DFT results

r2SCAN gives low-density amorphous InGaZnO₄ (5.53 g/cm³) with one O atom replaced by N (at an O site originally bonded to Ga at 1.88 Å, Zn at 1.99 Å, Ga at 2.02 Å, In at 2.31 Å) (remark: a learned potential made the glass; not checked against measurements, and a related check on crystals missed; one site in one model) a (-/+) transition level above the valence band of 0.70 eV.

r2SCAN+rVV10 gives polar orthorhombic (Pca21) ZrO2 with Ca on 3.12% of the cation sites and compensating vacancies on 1.56% of the O sites (clamped to the polar phase's (111) plane at -3% biaxial strain, in its own lowest orientation, one quasi-random Zr31CaO63 cell) (remark: not checked against measurements) a smallest of the three pseudocubic lattice parameters of 5.029 Å, an intermediate axis length of the pseudocubic unit cell of 5.049 Å and a largest pseudocubic lattice parameter of 5.207 Å.

r2SCAN+rVV10 gives a structurally rearranged, initially clean (001) face of monoclinic HfO₂ that has adsorbed 8.5 HBr molecules per square nanometer (1.05 nm² cell) (remark: a rebuilt layer, which a real surface needn't reach; from a provisional projection) an ICOHP(H-O), mean for added H bonded to 1 O of -9.00 eV and a mean ICOBI per H–O bond, added H with 1 O neighbours of 0.72.

r2SCAN predicts that an extra Sr atom in organosilicate glass (SiCOH) with two methyl groups to three Si (charge 0, mean over cells' lowest sites) (remark: this method missed its lab check; the glass is a bond-switching model) has a nearest-neighbor distance of Sr of 2.32 Å.

r2SCAN+rVV10 predicts that tricarbonyl(2,3-dimethylbutadiene)ruthenium adsorbed on a full inhibitor layer of pyridine (bound by pyridine → pyridine*; 2.5 per nm²) on clean Ru(0001) surface (1.57 nm² cell) (remark: not checked against measurements; it binds more strongly between the inhibitors) has a molecular ΔE_ads (negative for binding) of -0.77 eV.

harmonic transition-state theory on rev-vdW-DF2 predicts that the reaction SiCH3* + H* → CH4* + Si* on Si-terminated ZrSi2(021) (axes c < a < b) (remark: this method missed its lab check on barriers) has a lg(kf/s⁻¹) at 200 °C, site-normalised, unit coverages of -11.6, a lg(kf/s⁻¹) at 300 °C, site-normalised, unit coverages of -7.3, a lg(kf/s⁻¹) at 400 °C, site-normalised, unit coverages of -4.2 and a log10 of the reverse rate constant in s⁻¹ at 300 °C, per site at unit coverages of -4.2.

ωB97M-V/SMD//B3LYP-D4 with no outer waters predicts that Pb(H₂O)₆²⁺ + Cl⁻ = PbCl(H₂O)₃⁺ + 3 H₂O (aqueous) (remark: this method missed its lab check; the method's mean absolute error on like measurements is 8.1 log units) has a log K for binding at 25 °C of 10.3 and a standard free energy of reaction (ΔG°_r, 25 °C) of -59.0 kJ mol⁻¹.

HSE06-D3(BJ)//r2SCAN+rVV10 predicts that the reaction [C5H9O2]* + MoCl5 → Cl* + [C5H9O2]MoCl4 at a full inhibitor layer of pivalic acid (bound by tBuCOOH + OH* → C5H9O2* + H2O; 2.8 per nm²), less one molecule per cell, on amorphous SiO₂ with 4.1 OH/nm² (1.45 nm² cell) (remark: not checked against measurements; a higher saddle may lie on the way; an unconfirmed saddle; one patch of a glass that a learned potential made; the slab has a lower form) has an ETS − E(separated reactants) of 1.28 eV and an activation energy Ea referenced to the adsorbed state of 2.40 eV.

PBEsol gives RP-structured Sr₅Ti₄O₁₃ ((001) film at +1% biaxial strain, space group Cmc21, the ideal Ruddlesden-Popper cell's axes a ≤ b, single domain at 0 K and fixed strain) (remark: the same calculation in r2SCAN+rVV10 missed its lab check; functionals disagree on how polar it is; the cell is polar, so this may be a frozen ferroelectric's response; its symmetry isn't settled) a lowest principal static dielectric constant of 44.6, a principal static dielectric constant ε2 (ε1 ≤ ε2 ≤ ε3) of 136 and a largest principal component of the total (electronic + ionic) static dielectric tensor of 212.

transition-state theory on optB88-vdW//r2SCAN+rVV10 predicts that the reaction HfCp(NMe2)3 → C11H22HfN3* + H* (by C-H scission; HfCp(NMe2)3 = (cyclopentadienyl)tris(dimethylamido)hafnium) at a full inhibitor layer of (dimethylamino)trimethylsilane (bound by SiMe3(NMe2) → SiC5H14N* + ½ H2; 2.0 per nm²), less one molecule per cell, on clean W(110) surface (1.48 nm² cell, gas at 10 Pa) (remark: not checked against measurements; an unconfirmed saddle; with estimated vibrations) has a log10 of net reaction events per site per second at 150 °C, disregarding competing reactions of 2.1, a log10 of net reaction events per site per second at 250 °C, disregarding competing reactions of 3.2 and a log10 of net reaction events per site per second at 350 °C, disregarding competing reactions of 1.6.

HSE06 ΔSCF on r2SCAN+rVV10 geometries predicts that a Hf atom (in C6H18HfN3; bonded to 3 N, and to 2 N of the surface) of the adsorbed product of the step N-H* + Hf(NMe2)4 → N-Hf(NMe2)3* + HNMe2 on AlN(101̄0) with one NH₂ adsorbed at each top-layer Al site and one H at each top-layer N site (coverage 1.08 per nm²) (remark: its lab check passed, but had no case like this; its calibration, in a metal, may not carry over; the product may have lower forms; less sure for a transition metal in a compound) has a Hf 4f7/2 BE (vs. E_vac of the adsorbate-free surface, one-point calibration to experiment) of 19.01 eV.

harmonic transition-state theory on RPBE//rev-vdW-DF2 predicts that TiCl₄* + H* -> TiCl₃* + HCl* on N/Ti-terminated TiN (100) (remark: the saddle is only one stage's, and another may be higher; freeing the products takes more than this barrier; DFT didn't follow the whole path; a reactant or product has no intact minimum) has a lg(kf/s⁻¹) at 200 °C, site-normalised, unit coverages of -5.7, a lg(kf/s⁻¹) at 300 °C, site-normalised, unit coverages of -2.3 and a lg(kf/s⁻¹) at 400 °C, site-normalised, unit coverages of 0.2.

PBEsol on HSE06 geometries predicts that Mg on Si's site in diamond cubic Si (Fd-3m) (charge 0, spin 1, about C3v symmetry) has a net unpaired spin on all magnesium atoms combined of 0.17 electrons and a net unpaired spin on all silicon atoms combined of 1.83 electrons.

LDA gives polar orthorhombic (Pca21) Hf₀.₅Zr₀.₅O₂ with B on 12.5% of the cation sites and compensating vacancies on 3.12% of the O sites (stress-free, one quasi-random Hf14Zr14B4O62 cell, uniform polarization reversal with oxygen crossing the cation planes, through Pbcm) (remark: not checked against measurements) a polarization switching barrier of 228.7 meV per formula unit, an E_reversed − E_initial (dopants fixed in place) of -5.3 meV per formula unit and a ½ΔP on switching, c-axis component of 79.7 μC cm⁻².

RPBE gives a stepped Cu(100) surface with a single Ag adatom at a close-packed step (remark: the same calculation in r2SCAN+rVV10 missed its lab check on barriers) a terrace migration energy for hopping, upper terrace of 0.336 eV, a barrier to adatom hopping along the ascending step edge, on the lower terrace side of 0.190 eV, a barrier for adatom descent by rolling over the step edge, from the upper-edge site of 0.494 eV, a saddle-point energy for hopping down the step relative to the terrace-diffusion saddle point of 0.205 eV, a descent saddle-point energy for the exchange mechanism, relative to the upper-edge adsorption site of 0.692 eV and an ESB for descent by exchange (descent transition state relative to terrace transition state) of 0.403 eV.

harmonic transition-state theory on rev-vdW-DF2 predicts that the elementary step WO₂Cl₂* + * → WOCl₂* + O* on tetragonal WSi₂(112) with Si termination (remark: this method missed its lab check on barriers; an earlier saddle may be higher; it probably has a faster way to split) has a log10 of the forward rate constant in s⁻¹ at 200 °C of 1.3, a log10 of the forward rate constant in s⁻¹ at 300 °C of 3.3, a log10 of the forward rate constant in s⁻¹ at 400 °C of 4.8 and a log10 γ at 300 °C, γ = reaction probability per gas-surface collision of 0.0.

HSE06 + transition-state theory with a kT/h prefactor predicts that a Si dangling bond (backed by two O and one Si) near the interface of SiO2 on Si(110) (1.4 Å into the amorphous SiO2 from interface 1, total charge +1, reaction: Si-H → bare Si + H in a nearby bond) (remark: one path at one site in one model; this method missed its lab check) has a log10 kr (s⁻¹, ZPE-corrected, T = 125 °C) of 7.1 and a log10 kr (s⁻¹, ZPE-corrected, T = 400 °C) of 9.7.

r2SCAN+rVV10 gives a T-phase (P42/nmc) Hf₀.₅Zr₀.₅O₂ (101) film with 6 layers of metal ions and vacuum on both sides (indexed on a 3.6 × 3.6 × 5.2 Å cell, Hf and Zr in alternate planes, bare, doped with 1 Sr for Hf and 1 O vacancy per 45 Å² cell, dopants in the second cation layer) (remark: not checked against measurements; the doped film is only metastable; the k-mesh can miss a band edge) an ionisation energy at the face closer to the dopants of 6.19 eV, an ionisation energy of the far face of 7.15 eV, an electron affinity of the surface near the dopants of 1.97 eV, a χ (surface far from the dopants) of 2.93 eV and a calculated Eg (counting any surface states) of 4.22 eV.

r2SCAN gives an In atom (bonded to 6 O; 2.58 Å from the defect) at an O vacancy holding two H (charge +2; as one H on metal and a hydroxyl; the missing O was bonded to 2 In and 1 Zn; nearest metals Zn at 1.9 Å, In at 2.0 Å, In at 2.3 Å, In at 3.2 Å and In at 3.4 Å) in amorphous In-Zn oxide (In:Zn = 1:1) (remark: not checked against measurements; a learned potential made the glass; without the cell's charged background, about 0.2 eV higher per unit of positive charge; with the core hole its sign may differ) an In 1s binding energy shift without final-state effects, relative to the In average in the defect-free film of 0.12 eV and an In 1s BE shift (initial state only, same atom, defective minus pristine) of -0.01 eV.

RPBE//rev-vdW-DF2 predicts that the reaction Cu(iPr-amd)* → Cu(CH3CH(CH2)NC(CH3)NCH(CH3)CH3)* + H* on Al-terminated θ-CuAl2(001) precovered with 15.9 Al per nm² (1.83 nm² cell, iPr-amd: N,N'-diisopropylacetamidinate) has a barrier height from the adsorbed reactant to the transition state of 2.11 eV and an apparent activation energy relative to the gas-phase reactant of -1.04 eV.

DLPNO-CCSD(T)/CBS//B3LYP-D4 plus ωB97M-V/SMD solvation with no outer waters predicts that [WO₂F₄]²⁻(aq) + HF(aq) ⇌ [WOF₅(OH)]²⁻(aq) (remark: not checked against measurements, and ωB97M-V/SMD's mean absolute error on binding constants is 8.1 log units) has a decimal logarithm of the equilibrium constant K at 25 °C of -9.7.

optB88-vdW//r2SCAN+rVV10 gives a full inhibitor layer of bis(dimethylamino)dimethylsilane (bound by SiMe2(NMe2)2 → SiC6H17N2* + ½ H2) on clean Mo(110) surface (1.54 nm² cell, 2.0 molecules per nm²) (remark: r2SCAN+rVV10 missed its lab check on layers' densities and losses; the full layer is bonded otherwise than a lone molecule) a mean reaction energy per molecule of -1.29 eV and a reaction energy of putting back the most weakly held molecule of -0.72 eV.

HISS gives O_i in a-In-Zn-O (In:Zn = 1:2) (at a site where it rests at charge 0 as a peroxide ion, with O bonded to In at 2.18 Å, In at 2.23 Å, In at 2.32 Å, and O bonded to Zn at 2.02 Å, Zn at 2.05 Å, Zn at 2.27 Å, Fermi level at the conduction band minimum, against ½O2) (remark: a learned potential made the glass; not checked against measurements, and a related check on crystals missed; one site in one model) a defect formation energy, q = -2 of -1.34 eV.

rev-vdW-DF2 predicts that CO substituting for Se in freestanding monolayer 2H-WSe₂ (remark: such values missed their lab check) has a (2-/-) double acceptor level above the valence band of 2.04 eV, a (2-/-) double acceptor level below the conduction band of -0.44 eV and a Fermi-level position of the -1/-2 charge-state transition, with the vacuum level as zero of -3.27 eV.